DFT results

Si at the Σ11 (113)[1-10] symmetric tilt grain boundary in bcc W, substituting for W, 1.0 solute atoms per nm²
functional: r²SCAN
minimum Si-W distance: 2.50 Å
Bader partial charge on the Si solute: -0.52 e
additional expansion perpendicular to the boundary plane vs. the clean boundary: -0.04 Å